Computed values

binary-encounter-Bethe (BEB) theory on G0W0 levels//ωB97X-D3(BJ) predicts that gaseous AlMe2 (name: dimethylaluminium) (remark: this method missed its lab check) has a σ$_{max}$ (total electron-impact ionization) of 10.4 Å².
RPBE ΔSCF on r2SCAN+rVV10 geometries gives a C atom (in C2H5; bonded to 3 H and C) of the adsorbed product of the step ZnEt2 → ZnEt* + Et* on half-monolayer (2×1) phase of O in triply coordinated sites on W(110) (coverage 0.88 × 10¹⁴ cm⁻²) (remark: not checked against measurements; the product may have lower forms) a C 1s CLS (reference: C bonded to 3 H and C in gas-phase Et2Zn, work function φ of the adsorbate-free surface added) of -1.26 eV.
PBEsol at r2SCAN's lattice predicts that Si on C's site next to interstitial N in 4H-SiC [P63mc] (4H polytype, charge +1, C1 symmetry, local vibrational mode: the 3rd highest of 5, in a phonon gap) (remark: its lab check passed, but had no case like this) has a harmonic vibrational frequency of 666 cm-1.
HSE06-D3(BJ)//r2SCAN+rVV10 gives the reaction Pd* + Cl* + C2H6(g) → Pd(C2H5)* + HCl(g) at a top Pd atom (originally bonded to 4 Cl) on α-PdCl$_2$(110) slab (1.55 nm² supercell) (remark: not checked against measurements) a reaction energy ΔE for taking up the ligand of 1.69 eV.
optB86b-vdW on r2SCAN geometries predicts that Na diffusion via vacancies in dititanium nitride [P4$_2$/mnm, tetragonal] (substituting for Ti, as a complex with a vacant Ti site) (remark: not checked against measurements) has a binding energy of the solute–vacancy pair (positive values mean binding) of 0.32 eV.
rev-vdW-DF2 predicts that interstitial F in the Rh(110) subsurface (F in its lowest-energy position at 2.15–4.3 Å depth, 1.6 atoms nm⁻²) (remark: this method missed its lab check on pure metals) has an absorption energy E$_{abs}$ of F referenced to HF(g) − 1/2 H$_2$(g) (negative when exothermic) of 5.29 eV and a relative energy vs. surface F of 5.55 eV.
r²SCAN predicts that an O atom (bonded to 1 In and 3 Zn; 3.94 Å from the defect) at an O vacancy with one H 2.1 Å away (charge -1; as H on metal; the missing O was bonded to 1 Ga and 2 Zn; the metals nearest to the vacant site are Ga at 1.5 Å, Zn at 1.6 Å, Zn at 1.9 Å, Ga at 3.3 Å and Zn at 3.4 Å) in non-crystalline In–Ga–Zn oxide with [In]:[Ga]:[Zn] = 1:1:4 (remark: not checked against measurements; a learned potential made the glass; it may ionize in a larger cell; metals trap two of the electrons, and in HSE06 such forms are almost never as stable as charge +1; without the cell's charged background, about 0.2 eV higher per unit of positive charge; with the core hole its sign may differ) has an O 1s XPS binding energy shift (initial-state approximation) referenced to the mean of all O sites in the defect-free film of 0.01 eV and an initial-state O 1s core-level binding energy shift relative to the same atom in the defect-free structure of -0.16 eV.
HSE06 on r2SCAN geometries gives an In atom (bonded to 5 O and 1 H; to 6 O without the defect; 2.36 Å from the defect) at an O vacancy holding two H (charge +2; as one H on metal and a hydroxyl; the missing O was bonded to 3 In and 1 Zn; nearest metals In at 2.0 Å, Zn at 2.3 Å, In at 2.4 Å, In at 2.8 Å and Zn at 2.8 Å) in non-crystalline In–Ga–Zn oxide with [In]:[Ga]:[Zn] = 2:1:3 (remark: such values missed their lab check, which had only other elements; a learned potential made the glass) a C_Q (e²qQ/h) of ¹¹⁵In of 167 MHz.
DD-RSH-CAM predicts that Ru$_\text{Ge}$ in rutile germanium dioxide (remark: a charge may not be stable; a further charge may be stable) has an upper limit of the stable charge-state range of 2 e.
HSE06 ΔSCF predicts that an O atom (bonded to 3 Ga at 1.82 to 1.98 Å; 4.4 Å from the defect's centre; 5.9 Å into the β-Ga2O3 from the interface) at an O vacancy with added 2 H (charge +4; 2.5 Å into the β-Ga2O3 from the interface) in a stack of amorphous-Al$_2$O$_3$/β-Ga$_2$O$_3$($\bar{2}$01) stack (remark: atoms' shifts narrowly missed their lab check; one small model of the interface; the glass has partly ordered; includes a wider rearrangement of the stack; atoms move off their sites; the passivant doesn't stay bonded at the defect) has an O 1s chemical shift relative to the same atom in the absence of the defect of 0.73 eV.
LAK on r2SCAN geometries predicts that an O atom (bonded to 3 Ga and 1 Zn; 3.43 Å from the defect) at interstitial H (charge +1; as a hydroxyl; nearest metals Ga at 2.3 Å, Zn at 2.4 Å, Zn at 2.8 Å, Ga at 3.0 Å and Ga at 3.3 Å) in amorphous Ga-Zn oxide (Ga:Zn = 5:1) (remark: such values missed their lab check; a learned potential made the glass) has a ¹⁷O quadrupole coupling constant (C_Q) of 3.66 MHz.
rev-vdW-DF2 predicts that Ru(Me-amd)2 adsorbed on Al/Ru-terminated RuAl(110) (Me-amd: N,N'-dimethylacetamidinate) (remark: this method missed its lab check) has a formation energy ΔE$_f$ with respect to solid ruthenium and gaseous CH$_4$, NH$_3$ and H$_2$ of 6.40 eV.
rev-vdW-DF2 gives an ordered monolayer of the phosphonic acid C11H26NO3P (R-PO(OH)2 → RPO3H* + H*, R = 11-aminoundecyl, H* on a surface anion) on clean (10$\bar{1}$0) facet of AlN (remark: this kind of calculation missed its lab check; at one density or more, protons moved, so the layer isn't quite the equation's product; at one density or more, the molecules pull a cation off the surface, and may etch it) a molecular areal density of lowest energy per molecule (candidates 2.59, 3.24 and 4.32) of 3.24 molecules/nm².
B3LYP-D4/C-PCM predicts that the second intermediate in the aqueous cleavage of the Si-O bond of Si(OSiH3)2(OH)-OH (a cluster model of SiO2) by HO2⁻ (keeping its O-O bond) (3 further explicit waters, etchant at 1 mol/L, associative path; at this point: adduct) has a d(Si–O) for the bond to the leaving group of 2.023 Å.
r²SCAN predicts that a vacancy of As next to interstitial H in cubic BAs [F-43m] (charge +1, C3v symmetry, local vibrational mode: the highest of 3 found about its light atoms, mainly a stretch of B-H) has a H→D isotope shift of the defect's harmonic vibrational frequency of -651.4 cm-1, a harmonic isotopic frequency ratio ω_H/ω$_D$ (D substituted for the H atom of the defect) of 1.359 and a harmonic frequency shift Δω for ¹⁰B relative to ¹¹B at a boron site 1.20 Å away from the defect's hydrogen of 9.8 cm-1.
r²SCAN predicts that Se on As's site next to a vacancy of As in zinc-blende GaAs [F-43m] (net spin 1 μB at charge +1 and 0 μB at charge 0) (remark: one charge is never the lowest (negative U); such energies were too low in their lab check) has a vertical photoluminescence energy for electron capture at charge +1 of 0.46 eV and an E$_{abs}$ for hole photoemission to the valence band from q = +1 (vertical) of 0.50 eV.
G0W0@ωB97X-D3(BJ)//ωB97X-D3(BJ) gives gaseous SeHEt (name: ethylhydridoselenium) an ionisation energy of occupied level 1, counted from the highest, degenerate levels grouped of 8.8 eV, an ionisation energy of occupied level 2, counted from the highest, degenerate levels grouped of 11.3 eV, an ionisation energy of occupied level 3, counted from the highest, degenerate levels grouped of 12.7 eV, an ionisation energy of occupied level 4, counted from the highest, degenerate levels grouped of 13.4 eV, an ionisation energy of occupied level 5, counted from the highest, degenerate levels grouped of 13.9 eV and an ionisation energy of occupied level 6, counted from the highest, degenerate levels grouped of 15.1 eV.
rev-vdW-DF2//r2SCAN+rVV10 gives the reaction Ba(TMEDA)* + 2 F* → Ba vacancy + BaF2(TMEDA)(g) (TMEDA = tetramethylethylenediamine) at a top Ba atom (originally bonded to 7 F) on (111) BaF$_2$ surface (1.48 nm² supercell) (remark: not checked against measurements) an E$_{des}$ of the etch product of 5.16 eV.
r2SCAN+rVV10 gives the band of the symmetric N-C stretch of CH3 bonded to N (2 modes per cell) at the reacting site after the step Si-H* + HfCp(NMe2)3 → Si-Hf(C5H5)(NMe2)2* + HNMe2 on H-terminated Si(100)-(2×1) (one H per dimer atom) (1.2 nm² surface cell) (remark: the product may have lower forms) a ν̃_harm of the band's lowest-wavenumber component of 955 cm-1 and a harmonic frequency ω of the band's highest-frequency mode of 961 cm-1.
RPBE//rev-vdW-DF2 predicts that the reaction SiHI2* → SiI2* + H* on Si-terminated Mo3Si(110) precovered with 5.9 O per nm² (1.35 nm² cell) (remark: the layer rearranges into a higher form than its reference, and a lower one may exist) has an activation energy (E$_a$) relative to the adsorbed reactant state of 0.77 eV.
ωB97M-V/C-PCM//B3LYP-D4 gives the aqueous reaction of water with the ZrO$_2$ model cluster Zr(OH)F$_2$-OZr(OH)$_3$ that breaks the Zr–O bond (pure-water hydrolysis, 3 explicit water molecules added) (remark: this method missed its lab check; the change with temperature is unreliable; the metal has fewer neighbors than in many solids, so may react far more easily than its film; the metal may hold too few waters; ωB97M-V's barriers on metals are below measured ones; forms with a further bridge, which can be much lower, were left out) a decadic logarithm of the Eyring–Polanyi rate per bond in s⁻¹ at 80 °C in neat water of 3.8 and a decadic logarithm of the Eyring–Polanyi rate per bond in s⁻¹ at 160 °C in neat water of 5.3.
r²SCAN gives the Be$_\text{Ga}$-Ca$_\text{Ga}$ complex in monoclinic gallium oxide (charge -1, at a 4-fold site of Ga and a 6-fold site of Ga, C1 symmetry, atom: the defect's Be, with 4 O as neighbours) an Einstein frequency along the stiffest axis (all other atoms fixed) of 659 cm-1, an Einstein wavenumber along the intermediate principal axis (all other atoms fixed) of 624 cm-1 and a lowest principal Einstein frequency of the atom with the rest of the lattice held fixed of 517 cm-1.
PBEsol on HSE06 geometries predicts that Al$_\text{Y}$ in cubic yttrium oxide (q = -1, S = 1/2, 6-fold coordinated Y site with a mean O–Y distance of 2.28 Å, approximate C1 symmetry) has a total net spin on aluminum atoms of 0.01 electrons, a total net spin on oxygen atoms of 0.40 electrons and a total net spin on yttrium atoms of 0.60 electrons.
r2SCAN+rVV10 gives the band of the O-H stretch of weakly hydrogen-bonded OH bonded to Si (the higher in wavenumber of 2 such; 2 modes per cell) at the reacting site before the step O-H* + HfCp2Me2 → O-Hf(C5H5)2Me* + CH4 on α-cristobalite SiO$_2$(101) surface with 4.9 single silanol groups per nm² (1.6 nm² surface cell) (remark: such values missed their lab check in r2SCAN+rVV10; rough for a hydrogen-bonded group) a Morse estimate of the anharmonic vibrational wave number of 3582 cm-1.